Computed values

Within BEEF-vdW on rescaled rev-vdW-DF2 geometries, the Si_Al defect 4.3 Å beneath the Al/Rh-terminated (110) surface of RhAl (remark: the same calculation in rev-vdW-DF2 missed its lab check on pure metals) is found to have a substitution energy of Si for Al relative to bulk Si and bulk Al of 0.80 eV.
Within rev-vdW-DF2, N in place of one Si atom 1.4 Å below the Si-terminated NiSi2(111) surface (N relaxes off the site) (remark: this method missed its lab check on pure metals; metastable, as a structure with a displaced host atom lies lower) is found to have a ΔE_sub (N from NH3(g) − 3/2 H2(g), Si to Si(s)) of 2.94 eV and an E_segr from a like site at 4.6 Å depth to this site (negative if exothermic) of 0.10 eV.
Within BEEF-vdW on rescaled rev-vdW-DF2 geometries, Sn in place of one Si atom 3.2 Å below the Si-terminated Mo3Si(110) surface (remark: the same calculation in rev-vdW-DF2 missed its lab check on pure metals) is found to have a ΔE_sub for host + α-Sn(s) → Sn-substituted host + Si(s) of 1.81 eV.
Within r²SCAN+rVV10 on rescaled rev-vdW-DF2 geometries, S_Si in the surface plane of C54-TiSi2(111) (Si termination) (axes chosen so that a < b < c) (remark: the same calculation in rev-vdW-DF2 missed its lab check on pure metals; the clean surface is partly reconstructed) is found to have a formation energy of substitutional S on the Si site relative to H2S(g) − H2(g) and Si(s) of -1.33 eV and an E_segr from a like site at 4.4 Å depth to this site (negative if exothermic) of -1.41 eV.
Within r²SCAN+rVV10 on rescaled rev-vdW-DF2 geometries, N in place of one Ir atom 4.4 Å below the Ir(111) surface (N relaxes off the site) (remark: the same calculation in rev-vdW-DF2 missed its lab check on pure metals) is found to have a ΔE_sub (N from NH3(g) − 3/2 H2(g), Ir to Ir(s)) of 4.71 eV.
Within r²SCAN+rVV10 on rescaled rev-vdW-DF2 geometries, Cu in place of one Si atom in the top plane of the Si-terminated CoSi2(111) surface (remark: the same calculation in rev-vdW-DF2 missed its lab check on pure metals; the thin clean slab is slightly more stable with its upper planes slid) is found to have a substitution energy of Cu for Si relative to bulk Cu and bulk Si of 1.61 eV and an E_segr from a like site at 6.1 Å depth to this site (negative if exothermic) of 0.13 eV.
Within rev-vdW-DF2, F in place of one Mo atom 3.0 Å below the Mo(100) surface (F relaxes off the site) (remark: this method missed its lab check on pure metals) is found to have a ΔE for host + HF(g) → host with F replacing one Mo + ½ H2(g) + Mo(s) of 3.40 eV and an E_segr from a like site at 4.6 Å depth to this site (negative if exothermic) of -0.62 eV.
Within DFT-r2SCAN, Ag substituting for Ta in amorphous Ru50Ta50 (arithmetic mean over sites) (remark: not checked against measurements; a learned potential made the glass; only 2 sites gave a value) is found to have an E_f of the substitutional defect relative to bulk Ag and bulk Ta of 1.46 eV.
Within RPBE on rescaled rev-vdW-DF2 geometries, Ge in place of one Si atom in the top plane of the Si-terminated MnP-type RhSi(011) surface (axes b < a < c) (remark: the same calculation in rev-vdW-DF2 missed its lab check on pure metals) is found to have a substitution energy of Ge for Si relative to bulk Ge and bulk Si of 0.21 eV and an E_segr from a like site at 4.2 Å depth to this site (negative if exothermic) of -0.47 eV.
O_Mo defect 1.7 Å beneath the Si-terminated hexagonal MoSi2(10-11) surface (optimized geometry has O off its nominal site) was studied in rev-vdW-DF2 (remark: this method missed its lab check on pure metals; metastable, as the impurity lies lower away from the site), where its formation energy of substitutional O on the Mo site relative to H2O(g) − H2(g) and Mo(s) equals 1.64 eV and its E_segr from a like site at 4.6 Å depth to this site (negative if exothermic) equals -1.38 eV.
oxygen replacing one silicon atom in the topmost atomic plane of the cobalt/silicon-terminated (100) surface of CoSi (optimized geometry has O off its nominal site) was studied in RPBE on rescaled rev-vdW-DF2 geometries (remark: the same calculation in rev-vdW-DF2 missed its lab check on pure metals; the clean slab may be magnetic), where its formation energy of substitutional O on the Si site relative to H2O(g) − H2(g) and Si(s) equals 2.34 eV.
CuAl2(001) (θ phase, Al termination) with Mo on one top-plane Al site (optimized geometry has Mo off its nominal site) was studied in rev-vdW-DF2 (remark: this method missed its lab check on pure metals; run without spin, though it may be magnetic), where its substitution energy of Mo for Al relative to bulk Mo and bulk Al equals 1.30 eV and its E_segr from a like site at 4.7 Å depth to this site (negative if exothermic) equals 0.57 eV.
Within BEEF-vdW on rescaled rev-vdW-DF2 geometries, one Ti solute atom at a substitutional site 5.2 Å under the FM Ni(100) surface (remark: the same calculation in rev-vdW-DF2 missed its lab check on pure metals) is found to have a substitution energy of Ti for Ni relative to solid Ti and ferromagnetic bulk Ni of -1.46 eV.
B in place of one Ti atom 4.5 Å below the Ti(0001) surface was studied in BEEF-vdW on rescaled rev-vdW-DF2 geometries (remark: the same calculation in rev-vdW-DF2 missed its lab check on pure metals; magnetic, but relaxed without spin), where its ΔE_sub (B from BH3(g) − 3/2 H2(g), Ti to Ti(s)) equals -0.34 eV.
phosphorus replacing one ruthenium atom in the topmost atomic plane of the aluminum/ruthenium-terminated (110) surface of RuAl was studied in RPBE on rescaled rev-vdW-DF2 geometries (remark: the same calculation in rev-vdW-DF2 missed its lab check on pure metals), where its ΔE_sub (P from PH3(g) − 3/2 H2(g), Ru to Ru(s)) equals -0.47 eV and its E_segr from a like site at 4.2 Å depth to this site (negative if exothermic) equals -1.62 eV.
Ge in place of one Si atom 5.3 Å below the Si-terminated ZrSi2(021) surface (axes c < a < b) was studied in BEEF-vdW on rescaled rev-vdW-DF2 geometries (remark: the same calculation in rev-vdW-DF2 missed its lab check on pure metals), where its substitution energy of Ge for Si relative to bulk Ge and bulk Si equals 0.14 eV.
Within rev-vdW-DF2, the Ti_Al defect 2.1 Å beneath the Al/Ni-terminated (110) surface of NiAl (remark: this method missed its lab check on pure metals) is found to have a substitution energy of Ti for Al relative to bulk Ti and bulk Al of 0.19 eV and an E_segr from a like site at 4.2 Å depth to this site (negative if exothermic) of -0.22 eV.
Within RPBE on rescaled rev-vdW-DF2 geometries, tungsten replacing one host atom in the outermost plane of the tantalum (110) surface (remark: the same calculation in rev-vdW-DF2 missed its lab check on pure metals) is found to have a substitution energy of W for Ta relative to bulk W and bulk Ta of 0.17 eV and an E_segr from a like site at 4.6 Å depth to this site (negative if exothermic) of 0.36 eV.
one Ru atom replacing one Si atom 1.9 Å under the Si-terminated (10-12) face of TaSi2 was studied in r²SCAN+rVV10 on rescaled rev-vdW-DF2 geometries (remark: the same calculation in rev-vdW-DF2 missed its lab check on pure metals), where its substitution energy of Ru for Si relative to bulk Ru and bulk Si equals 1.23 eV and its E_segr from a like site at 4.2 Å depth to this site (negative if exothermic) equals -0.53 eV.
Within BEEF-vdW on rescaled rev-vdW-DF2 geometries, Pd in place of one Ni atom 0.3 Å below the Ni/Si-terminated NiSi(111) surface (axes b < a < c) (remark: the same calculation in rev-vdW-DF2 missed its lab check on pure metals) is found to have a substitution energy of Pd for Ni relative to solid Pd and ferromagnetic bulk Ni of -0.18 eV and an E_segr from a like site at 4.0 Å depth to this site (negative if exothermic) of -0.51 eV.
antimony replacing one host atom in the outermost plane of the rhodium (100) surface was studied in BEEF-vdW on rescaled rev-vdW-DF2 geometries (remark: the same calculation in rev-vdW-DF2 missed its lab check on pure metals), where its ΔE_sub (Sb from SbH3(g) − 3/2 H2(g), Rh to Rh(s)) equals -3.37 eV and its E_segr from a like site at 3.7 Å depth to this site (negative if exothermic) equals -1.61 eV.
Zn in place of one Cu atom 1.2 Å below the Cu(110) surface was studied in BEEF-vdW on rescaled rev-vdW-DF2 geometries (remark: the same calculation in rev-vdW-DF2 missed its lab check on pure metals), where its substitution energy of Zn for Cu relative to bulk Zn and bulk Cu equals -0.28 eV and its E_segr from a like site at 3.7 Å depth to this site (negative if exothermic) equals -0.07 eV.
Mg in place of one Ir atom 3.5 Å below the Si-terminated IrSi(011) surface (axes b < a < c) was studied in r²SCAN+rVV10 on rescaled rev-vdW-DF2 geometries (remark: the same calculation in rev-vdW-DF2 missed its lab check on pure metals), where its substitution energy of Mg for Ir relative to bulk Mg and bulk Ir equals 0.62 eV.
Within PBEsol on r²SCAN geometries, Mo substituting for Ta in amorphous Ta50C25N25 (arithmetic mean over sites) (remark: not checked against measurements; a learned potential made the glass) is found to have an E_f of the substitutional defect relative to bulk Mo and bulk Ta of 0.90 eV.
Au substituting for Ta in amorphous Ta4N5 (arithmetic mean over sites) was studied in DFT-r2SCAN (remark: not checked against measurements; a learned potential made the glass), where its E_f of the substitutional defect relative to bulk Au and bulk Ta equals 2.84 eV.
Cu substituting for Zr in amorphous ZrB2 (arithmetic mean over sites) was studied in PBEsol on r²SCAN geometries (remark: not checked against measurements; a learned potential made the glass), where its E_f of the substitutional defect relative to bulk Cu and bulk Zr equals 2.61 eV.
Ta in place of one Co atom 2.1 Å below the Al/Co-terminated CoAl(110) surface was studied in RPBE on rescaled rev-vdW-DF2 geometries (remark: the same calculation in rev-vdW-DF2 missed its lab check on pure metals), where its substitution energy of Ta for Co relative to solid Ta and ferromagnetic bulk Co equals 1.32 eV.
one arsenic atom incorporated in gamma-phase TiAl at the aluminum lattice site 2.7 Å below the (110) surface terminated by aluminum (Miller indices refer to the four-atom cell) was studied in r²SCAN+rVV10 on rescaled rev-vdW-DF2 geometries (remark: the same calculation in rev-vdW-DF2 missed its lab check on pure metals; the slab may have a lower magnetic state), where its ΔE_sub (As from AsH3(g) − 3/2 H2(g), Al to Al(s)) equals -0.87 eV and its E_segr from a like site at 5.5 Å depth to this site (negative if exothermic) equals 0.11 eV.
Within r²SCAN+rVV10 on rescaled rev-vdW-DF2 geometries, Ti in place of one N atom 4.8 Å below the N-terminated ε-TaN(10-11) surface (Ti relaxes off the site) (remark: the same calculation in rev-vdW-DF2 missed its lab check on pure metals; metastable, as a structure with a displaced host atom lies over 1 eV lower) is found to have a substitution energy (Ti taken from solid Ti, N returned to gaseous NH3 minus 3/2 H2) of 8.91 eV.
O in place of one Sc atom 2.6 Å below the Al/Sc-terminated Al3Sc(111) surface (O relaxes off the site) was studied in rev-vdW-DF2 (remark: this method missed its lab check on pure metals; metastable, as the impurity lies lower away from the site), where its formation energy of substitutional O on the Sc site relative to H2O(g) − H2(g) and Sc(s) equals 1.13 eV and its E_segr from a like site at 4.9 Å depth to this site (negative if exothermic) equals -0.55 eV.
Within rev-vdW-DF2, Br in place of one Co atom in the top plane of the ferromagnetic Co(0001) surface (Br relaxes off the site) (remark: this method missed its lab check on pure metals) is found to have an E_sub (Br from HBr(g) − ½ H2(g), Co to FM bulk Co) of -0.71 eV and an E_segr from a like site at 4.0 Å depth to this site (negative if exothermic) of -3.80 eV.
Ir on Pd's site in amorphous Pd78Cu6Si16 (mean over sites) was studied in PBEsol on r²SCAN geometries (remark: not checked against measurements; a learned potential made the glass), where its E_f of the substitutional defect relative to bulk Ir and bulk Pd equals 0.86 eV.